Relaxed structures from a DFT study of OH adsorbed on Si-terminated TaSi2(10-12) precovered with 11.8 O per nm²

They can include metastable forms and reference structures, such as a clean host or a free molecule. Learned potentials proposed many of the starting structures, and made any amorphous part.

A slab (HO19Si60Ta27), relaxed in rev-vdW-DF2 with the first 45 atoms held:
107
Lattice="14.3049 0 0 -4.6427 10.6756 0 0 0 25" pbc="T T F"
Si 10.787 1.638 6
Si 6.519 2.264 6.038
Si -0.298 5.197 6
Si 9.74 5.822 6.038
Si 2.923 8.755 6
Si -1.344 9.381 6.038
Si 13.721 0.529 6.488
Si 2.636 4.087 6.488
Si 5.857 7.646 6.488
Ta 8.317 0.564 6.88
Si 4.068 1.101 6.86
Ta 11.538 4.123 6.88
Si 7.289 4.66 6.86
Ta 0.454 7.681 6.88
Si 10.509 8.218 6.86
Ta 0.257 3.004 7.31
Ta 3.478 6.563 7.31
Ta 6.698 10.121 7.31
Ta 1.67 0.107 7.74
Ta 4.891 3.665 7.74
Ta 8.112 7.224 7.74
Si 9.069 3.049 7.759
Si -2.015 6.607 7.759
Si 1.205 10.166 7.759
Si 12.182 1.921 8.132
Si 1.098 5.48 8.132
Si 4.319 9.038 8.132
Si 6.761 2.045 8.581
Si 2.493 2.671 8.62
Si 9.981 5.604 8.581
Si 5.714 6.229 8.62
Si -1.103 9.162 8.581
Si 8.935 9.788 8.62
Si 9.695 0.936 9.069
Si -1.389 4.494 9.069
Si 1.831 8.053 9.069
Si 0.042 1.508 9.442
Si 3.263 5.067 9.442
Si 6.483 8.625 9.442
Ta 4.291 0.971 9.461
Ta 7.512 4.53 9.461
Ta 10.733 8.088 9.461
Ta 10.536 3.411 9.891
Ta -0.548 6.97 9.891
Ta 2.672 10.528 9.891
Ta 11.925 0.513 10.317
Si 5.038 3.436 10.281
Si 8.274 7.005 10.298
Si -2.838 10.56 10.32
Ta 0.839 4.078 10.416
Ta 4.078 7.618 10.382
Si 8.229 2.325 10.704
Si 11.442 5.841 10.714
Si 0.321 9.445 10.684
Si 2.759 2.468 11.166
Si 5.989 6.033 11.152
Si 1.67 6.622 11.25
Si 9.111 9.573 11.243
Si 4.939 10.242 11.221
Si 12.723 2.984 11.349
Si 8.886 4.857 11.585
Si -2.161 8.431 11.568
Si 5.659 1.296 11.651
Ta 0.271 1.261 12.034
Ta 3.589 4.912 12
Ta 6.763 8.457 12.032
Si 10.288 1.968 12.109
Si -0.759 5.574 12.069
Si 2.462 9.14 12.122
Ta 6.54 3.771 12.323
Ta 3.29 0.243 12.425
Ta 9.846 7.293 12.357
Ta 0.008 8.049 12.838
Ta 7.878 1.073 12.932
Ta 11.035 4.517 13.02
Si 1.314 3.921 13.173
Si 4.322 7.7 13.171
O 1.494 0.084 13.437
O 8.101 7.288 13.386
Si 3.534 2.672 13.543
O 4.762 3.868 13.48
Si 1.043 10.442 13.622
Si 7.019 6.027 13.696
O 6.753 9.914 13.748
Si 4.986 9.962 13.714
O 0.36 2.659 13.835
O 3.31 6.457 13.822
Si 12.793 0.188 13.905
Si 12.958 2.766 13.906
O 7.572 2.904 13.946
O 11 6.396 13.929
O 5.758 7.129 13.874
Si 1.608 6.55 13.995
Si -3.901 9.36 14.016
O -0.42 9.838 14.094
Si -2.055 7.465 14.224
O 9.818 4.077 14.51
O -1.807 4.199 14.461
O 1.248 5.01 14.452
O 6.682 0.502 14.629
O 12.382 1.523 14.815
O 9.105 9.908 14.861
Si 8.325 3.882 15.08
O 7.476 5.302 15.104
O -2.813 8.666 15.071
O 8.24 3.27 16.576
H 8.87 2.579 16.831

A slab (HO19Si60Ta27), relaxed in rev-vdW-DF2 with the first 45 atoms held:
107
Lattice="14.3049 0 0 -4.6427 10.6756 0 0 0 25" pbc="T T F"
Si 10.787 1.638 6
Si 6.519 2.264 6.038
Si -0.298 5.197 6
Si 9.74 5.822 6.038
Si 2.923 8.755 6
Si -1.344 9.381 6.038
Si 13.721 0.529 6.488
Si 2.636 4.087 6.488
Si 5.857 7.646 6.488
Ta 8.317 0.564 6.88
Si 4.068 1.101 6.86
Ta 11.538 4.123 6.88
Si 7.289 4.66 6.86
Ta 0.454 7.681 6.88
Si 10.509 8.218 6.86
Ta 0.257 3.004 7.31
Ta 3.478 6.563 7.31
Ta 6.698 10.121 7.31
Ta 1.67 0.107 7.74
Ta 4.891 3.665 7.74
Ta 8.112 7.224 7.74
Si 9.069 3.049 7.759
Si -2.015 6.607 7.759
Si 1.205 10.166 7.759
Si 12.182 1.921 8.132
Si 1.098 5.48 8.132
Si 4.319 9.038 8.132
Si 6.761 2.045 8.581
Si 2.493 2.671 8.62
Si 9.981 5.604 8.581
Si 5.714 6.229 8.62
Si -1.103 9.162 8.581
Si 8.935 9.788 8.62
Si 9.695 0.936 9.069
Si -1.389 4.494 9.069
Si 1.831 8.053 9.069
Si 0.042 1.508 9.442
Si 3.263 5.067 9.442
Si 6.483 8.625 9.442
Ta 4.291 0.971 9.461
Ta 7.512 4.53 9.461
Ta 10.733 8.088 9.461
Ta 10.536 3.411 9.891
Ta -0.548 6.97 9.891
Ta 2.672 10.528 9.891
Ta 11.926 0.513 10.318
Si 5.036 3.436 10.278
Si 8.275 7.006 10.298
Si -2.838 10.56 10.32
Ta 0.838 4.079 10.417
Ta 4.077 7.619 10.383
Si 8.231 2.324 10.7
Si 11.442 5.839 10.717
Si 0.322 9.446 10.685
Si 2.759 2.468 11.165
Si 5.989 6.036 11.151
Si 1.669 6.621 11.249
Si 9.112 9.573 11.244
Si 4.941 10.24 11.22
Si 12.721 2.985 11.351
Si 5.659 1.296 11.649
Si 8.888 4.86 11.583
Si -2.16 8.432 11.567
Ta 0.271 1.26 12.033
Ta 3.591 4.912 12
Ta 6.766 8.457 12.033
Si 10.288 1.966 12.109
Si -0.759 5.576 12.07
Si 2.461 9.144 12.129
Ta 6.537 3.775 12.312
Ta 3.291 0.243 12.424
Ta 9.847 7.294 12.359
Ta 0.01 8.05 12.838
Ta 7.881 1.065 12.92
Ta 11.027 4.517 13.032
Si 1.315 3.922 13.171
Si 4.328 7.693 13.174
O 1.496 0.085 13.438
O 8.103 7.287 13.388
Si 3.535 2.672 13.54
O 4.766 3.867 13.478
Si 1.051 10.454 13.63
Si 7.027 6.022 13.701
O 6.753 9.914 13.75
Si 4.987 9.959 13.712
O 0.361 2.66 13.834
O 3.312 6.454 13.822
Si 12.794 0.189 13.908
Si 12.96 2.77 13.91
O 7.569 2.897 13.922
O 11.004 6.401 13.929
O 5.762 7.12 13.879
Si 1.61 6.55 13.993
Si -3.9 9.362 14.016
O -0.411 9.841 14.093
Si -2.051 7.468 14.228
O 9.815 4.096 14.525
O -1.803 4.206 14.459
O 1.248 5.01 14.45
O 6.674 0.525 14.646
O 12.387 1.525 14.814
O 9.107 9.908 14.862
Si 8.322 3.851 15.071
O 7.489 5.287 15.104
O -2.81 8.67 15.072
O 8.286 3.112 16.511
H 7.68 2.359 16.602

A slab (HO19Si60Ta27), relaxed in rev-vdW-DF2 with the first 45 atoms held:
107
Lattice="14.3049 0 0 -4.6427 10.6756 0 0 0 25" pbc="T T F"
Si 10.787 1.638 6
Si 6.519 2.264 6.038
Si -0.298 5.197 6
Si 9.74 5.822 6.038
Si 2.923 8.755 6
Si -1.344 9.381 6.038
Si 13.721 0.529 6.488
Si 2.636 4.087 6.488
Si 5.857 7.646 6.488
Ta 8.317 0.564 6.88
Si 4.068 1.101 6.86
Ta 11.538 4.123 6.88
Si 7.289 4.66 6.86
Ta 0.454 7.681 6.88
Si 10.509 8.218 6.86
Ta 0.257 3.004 7.31
Ta 3.478 6.563 7.31
Ta 6.698 10.121 7.31
Ta 1.67 0.107 7.74
Ta 4.891 3.665 7.74
Ta 8.112 7.224 7.74
Si 9.069 3.049 7.759
Si -2.015 6.607 7.759
Si 1.205 10.166 7.759
Si 12.182 1.921 8.132
Si 1.098 5.48 8.132
Si 4.319 9.038 8.132
Si 6.761 2.045 8.581
Si 2.493 2.671 8.62
Si 9.981 5.604 8.581
Si 5.714 6.229 8.62
Si -1.103 9.162 8.581
Si 8.935 9.788 8.62
Si 9.695 0.936 9.069
Si -1.389 4.494 9.069
Si 1.831 8.053 9.069
Si 0.042 1.508 9.442
Si 3.263 5.067 9.442
Si 6.483 8.625 9.442
Ta 4.291 0.971 9.461
Ta 7.512 4.53 9.461
Ta 10.733 8.088 9.461
Ta 10.536 3.411 9.891
Ta -0.548 6.97 9.891
Ta 2.672 10.528 9.891
Ta 11.924 0.529 10.336
Si 5.046 3.44 10.274
Si 8.27 7.005 10.295
Si -2.851 10.572 10.31
Ta 0.834 4.066 10.395
Ta 4.082 7.624 10.37
Si 8.215 2.315 10.717
Si 11.441 5.845 10.726
Si 0.325 9.447 10.695
Si 2.754 2.479 11.142
Si 5.991 6.04 11.154
Si 1.686 6.605 11.234
Si 9.114 9.581 11.228
Si 4.922 10.231 11.212
Si 12.71 3.029 11.341
Si 5.646 1.299 11.61
Si 8.883 4.858 11.584
Si -2.108 8.431 11.644
Ta 0.236 1.295 12.006
Ta 3.597 4.907 11.988
Si -0.723 5.531 12.048
Ta 6.773 8.463 12.028
Si 10.233 2.009 12.136
Si 2.432 9.119 12.128
Ta 6.532 3.772 12.325
Ta 9.838 7.317 12.335
Ta 3.264 0.278 12.383
Ta 0.09 7.99 12.899
Ta 7.776 1.005 12.95
Ta 11.027 4.543 13.046
Si 4.366 7.685 13.129
Si 1.322 3.933 13.186
O 1.461 0.149 13.402
O 8.128 7.296 13.395
Si 3.519 2.647 13.508
O 4.762 3.819 13.468
Si 7.046 6.036 13.694
Si 4.918 9.947 13.701
O 6.678 9.95 13.735
Si 0.804 10.39 13.676
O 0.328 2.69 13.824
O 3.442 6.375 13.786
Si 12.69 0.257 13.855
Si 12.933 2.824 13.907
O 7.521 2.89 13.942
O 5.807 7.166 13.86
O 10.931 6.418 13.999
Si 1.767 6.509 13.987
Si -4.009 9.47 13.954
Si -2.289 7.612 14.236
O 9.788 4.091 14.506
O -1.826 4.25 14.482
O 1.322 5.005 14.483
O 6.559 0.518 14.567
O -0.778 7.42 14.69
O 12.32 1.581 14.785
O 9.004 9.982 14.807
Si 8.303 3.847 15.066
O 7.468 5.286 15.1
O -2.966 8.826 15.078
O 8.327 3.127 16.516
H 7.591 2.538 16.742

A slab (O18Si60Ta27), relaxed in rev-vdW-DF2 with the first 45 atoms held:
105
Lattice="14.3049 0 0 -4.6427 10.6756 0 0 0 25" pbc="T T F"
Si 10.787 1.638 6
Si 6.519 2.264 6.038
Si -0.298 5.197 6
Si 9.74 5.822 6.038
Si 2.923 8.755 6
Si -1.344 9.381 6.038
Si 13.721 0.529 6.488
Si 2.636 4.087 6.488
Si 5.857 7.646 6.488
Ta 8.317 0.564 6.88
Si 4.068 1.101 6.86
Ta 11.538 4.123 6.88
Si 7.289 4.66 6.86
Ta 0.454 7.681 6.88
Si 10.509 8.218 6.86
Ta 0.257 3.004 7.31
Ta 3.478 6.563 7.31
Ta 6.698 10.121 7.31
Ta 1.67 0.107 7.74
Ta 4.891 3.665 7.74
Ta 8.112 7.224 7.74
Si 9.069 3.049 7.759
Si -2.015 6.607 7.759
Si 1.205 10.166 7.759
Si 12.182 1.921 8.132
Si 1.098 5.48 8.132
Si 4.319 9.038 8.132
Si 6.761 2.045 8.581
Si 2.493 2.671 8.62
Si 9.981 5.604 8.581
Si 5.714 6.229 8.62
Si -1.103 9.162 8.581
Si 8.935 9.788 8.62
Si 9.695 0.936 9.069
Si -1.389 4.494 9.069
Si 1.831 8.053 9.069
Si 0.042 1.508 9.442
Si 3.263 5.067 9.442
Si 6.483 8.625 9.442
Ta 4.291 0.971 9.461
Ta 7.512 4.53 9.461
Ta 10.733 8.088 9.461
Ta 10.536 3.411 9.891
Ta -0.548 6.97 9.891
Ta 2.672 10.528 9.891
Ta 11.928 0.501 10.31
Si 5.034 3.442 10.281
Si 8.274 7.01 10.297
Si -2.833 10.554 10.316
Ta 0.842 4.077 10.414
Ta 4.079 7.624 10.39
Si 8.218 2.32 10.72
Si 11.437 5.86 10.702
Si 0.318 9.442 10.684
Si 2.758 2.461 11.164
Si 5.988 6.056 11.2
Si 1.667 6.632 11.24
Si 9.144 9.568 11.228
Si 4.928 10.222 11.191
Si 12.733 2.972 11.339
Si 8.901 4.797 11.646
Si -2.183 8.416 11.577
Si 5.663 1.285 11.653
Ta 0.279 1.251 12.034
Ta 3.571 4.906 12
Ta 6.788 8.54 11.968
Si 10.295 1.963 12.103
Si -0.766 5.572 12.066
Si 2.5 9.094 12.125
Ta 6.506 3.77 12.327
Ta 3.281 0.232 12.425
Ta 9.809 7.293 12.365
Ta -0.008 8.046 12.833
Ta 7.884 1 12.937
Ta 11.135 4.531 12.955
Si 1.308 3.911 13.171
Si 4.407 7.595 13.239
O 1.489 0.059 13.436
O 7.981 7.326 13.356
Si 3.516 2.658 13.542
O 4.747 3.845 13.483
Si 1.039 10.387 13.599
Si 5.026 9.903 13.657
O 6.779 9.94 13.715
O 0.37 2.634 13.827
Si 6.929 6.079 13.77
O 3.245 6.428 13.792
Si 12.817 0.202 13.917
Si 12.973 2.766 13.932
O 10.981 6.374 13.928
O 7.546 2.784 14.03
Si 1.559 6.537 13.995
Si -3.911 9.338 14.027
O -0.441 9.835 14.089
Si 8.47 4.109 14.235
O 5.591 6.888 14.23
Si -2.071 7.441 14.22
O -1.748 4.22 14.449
O 1.212 4.994 14.451
O 6.69 0.43 14.608
O 9.996 3.926 14.586
O 12.4 1.525 14.836
O 9.109 9.907 14.877
O 7.702 5.319 15.041
O -2.818 8.642 15.075
